Within HSE06, the (010) surface of Sc2AgGa2 in C2/m (4.2 Å film) is found to have a DOS within ~0.2 eV of EF of 0.601 states/eV per atom.

A (001)-oriented surface of Sc₂W₂C₃ in C2/m, #12 (d_slab = 10.3 Å) was studied in HSE06, where its DOS within ~0.2 eV of EF equals 0.513 states/eV per atom.

Within SG4, a (0001)-oriented surface of Sr₃IrN₃ in P6₃/m, #176 (d_slab = 5.2 Å) is found to have a DOS within ~0.2 eV of EF of 0.980 states/eV per atom.

A (10-10)-oriented surface of Ti₆PtTe₂ in P-62m, #189 (d_slab = 12.5 Å) was studied in HISS, where its DOS within ~0.2 eV of EF equals 0.562 states/eV per atom.

MoPAs in C2/m was studied in PBEsol, where its DOS within ~0.2 eV of EF equals 0.247 states/eV per atom, its Voigt–Reuss–Hill shear modulus equals 111.8 GPa, its Hill-averaged Young's modulus equals 277.2 GPa, its Poisson's ratio (Voigt–Reuss–Hill average) equals 0.240, its longitudinal acoustic velocity (polycrystalline average) equals 6.699 km s⁻¹ and its polycrystalline transverse sound velocity equals 3.918 km s⁻¹.

A thin film exposing the (100) face of TiIrAu (slab thickness of about 13 Å, indexed in the ordered cell, Au atoms nearest the surface replaced with Pt) was studied in LDA (remark: doubtful), where its DOS within ~0.2 eV of EF equals 0.822 states/eV per atom.

Ca₄Ag₂ZnGa in R-3m, #166 was studied in PBEsol, where its DOS within ~0.2 eV of EF equals 0.559 states/eV per atom, its Voigt–Reuss–Hill shear modulus equals 25.17 GPa, its Hill-averaged Young's modulus equals 62.83 GPa, its second-order elastic constant C11 equals 80.62 GPa, its second-order elastic constant C12 equals 24.85 GPa and its second-order elastic constant C13 equals 19.28 GPa.

Nb₄CrN₅ in I4/m, #87 was studied in v2-sregTM, where its DOS within ~0.2 eV of EF equals 0.388 states/eV per atom, its spin polarization P close to the Fermi level equals 20.53 % and its maximum local spin moment equals 2.591 μ_B.

SrRhBi in P21/m was studied in PBEsol, where its DOS within ~0.2 eV of EF equals 0.530 states/eV per atom.

Within HSE03, a (11-20)-oriented surface of ordered Hf₂CSi₀.₅Ge₀.₅ in P-6m2, #187 (d_slab = 4.9 Å) is found to have a DOS within ~0.2 eV of EF of 0.584 states/eV per atom.

A (010)-oriented surface of Pd₄Ag in Immm, #71 (d_slab = 7.8 Å) was studied in HSE06, where its DOS within ~0.2 eV of EF equals 0.862 states/eV per atom.

The (010) surface of Pd3Sb2 in Ibam (5.4 Å film) was studied in LDA (remark: doubtful), where its DOS within ~0.2 eV of EF equals 0.690 states/eV per atom.

Within r²SCAN+SOC, a (100)-oriented surface of Ag₃Zn₄Al₄ in P-1, #2 (d_slab = 4.7 Å) is found to have a DOS within ~0.2 eV of EF of 0.341 states/eV per atom.

A (001)-oriented surface of InSnSe₃ in P-1, #2 (d_slab = 21.6 Å) was studied in HSE06, where its DOS within ~0.2 eV of EF equals 0.185 states/eV per atom.

A thin film exposing the (001) face of MoCoNi₂ (~8 Å slab cut parallel to the {0001} planes of the hexagonal parent structure) was studied in LDA, where its DOS within ~0.2 eV of EF equals 0.838 states/eV per atom.

A (11-20)-oriented surface of Ti₃VC₂P₂ in P3m1, #156 (d_slab = 7.8 Å) was studied in HSE06, where its DOS within ~0.2 eV of EF equals 0.253 states/eV per atom.

Ag5Cu in Cm was studied in r2SCAN, where its DOS within ~0.2 eV of EF equals 0.260 states/eV per atom.

Within PBEsol, a (100) film of Mn2ZrGe2 (about 8 Å thick (on the ordered crystal's own axes), with Ni for the outermost Mn) is found to have a DOS within ~0.2 eV of EF of 0.947 states/eV per atom, a spin polarization P close to the Fermi level of 2.99 % and a maximum local spin moment of 2.037 μ_B.

A (010)-oriented surface of ordered Ta₀.₆Nb₀.₄C in Immm, #71 (d_slab = 8.9 Å) was studied in PBEsol, where its DOS within ~0.2 eV of EF equals 0.335 states/eV per atom.

A thin film exposing the (010) face of V₃W₃Cr₂ (t_film ≈ 8 Å, surface ∥ parent {110}_tet, Nb replacing the outermost V) was studied in HSE06, where its DOS within ~0.2 eV of EF equals 0.593 states/eV per atom.

Within HSEsol, the (110) surface of VW8 in I4/mmm (19.9 Å film) (remark: doubtful) is found to have a DOS within ~0.2 eV of EF of 0.443 states/eV per atom.

A (110)-oriented surface of V₃Mo in Fm-3m, #225 (d_slab = 8.5 Å) was studied in r2SCAN, where its DOS within ~0.2 eV of EF equals 1.163 states/eV per atom.

Within PBEsol, a (10-10)-oriented surface of MnIr₃Al₂ in P-3m1, #164 (d_slab = 7.3 Å) is found to have a DOS within ~0.2 eV of EF of 0.723 states/eV per atom, a spin polarization P close to the Fermi level of 14.03 % and a maximum local spin moment of 3.089 μ_B.

Within r2SCAN, Ta₃Mo in P4/nmm, #129 is found to have a DOS within ~0.2 eV of EF of 1.067 states/eV per atom.

The (100) surface of SrIn5 in Cmmm (4.7 Å film) was studied in HISS (remark: doubtful), where its DOS within ~0.2 eV of EF equals 0.504 states/eV per atom.

Within LDA, a (001)-oriented surface of LaTiO₃ in C2/m, #12 (d_slab = 17.5 Å) is found to have a DOS within ~0.2 eV of EF of 0.371 states/eV per atom.

Within rVV10, MnGeS₄ in C2/m, #12 is found to have a DOS within ~0.2 eV of EF of 0.242 states/eV per atom, a spin polarization P close to the Fermi level of -4.29 %, a Voigt–Reuss–Hill shear modulus of 24.30 GPa, a Hill-averaged Young's modulus of 61.85 GPa, a maximum local spin moment of 2.697 μ_B and a Poisson's ratio (Voigt–Reuss–Hill average) of 0.273.

A thin film exposing the (10-10) face of WTi₂O₆ (slab thickness of about 13 Å, indexed in the ordered cell, Ti atoms nearest the surface replaced with Mo) was studied in MS0, where its DOS within ~0.2 eV of EF equals 0.386 states/eV per atom, its spin polarization P close to the Fermi level equals 43.42 % and its maximum local spin moment equals 0.595 μ_B.

Zr₂TiTe₆ in C2/m, #12 was studied in rMS-RPBEl, where its DOS within ~0.2 eV of EF equals 0.316 states/eV per atom.

Within LDA, the (100) surface of Sc4Ge2O in I4/mmm (4.1 Å film) is found to have a DOS within ~0.2 eV of EF of 1.615 states/eV per atom.

A (11-20)-oriented surface of Ru₂CoNi in R-3m, #166 (d_slab = 3.9 Å) was studied in PBEsol, where its DOS within ~0.2 eV of EF equals 1.689 states/eV per atom, its spin polarization P close to the Fermi level equals 1.27 % and its maximum local spin moment equals 1.570 μ_B.

Within PBEsol, a thin film exposing the (110) face of HfTiMoNi (around 9 angstroms thick, outermost nickel swapped out for cobalt) is found to have a DOS within ~0.2 eV of EF of 1.128 states/eV per atom and a spin polarization P close to the Fermi level of -4.77 %.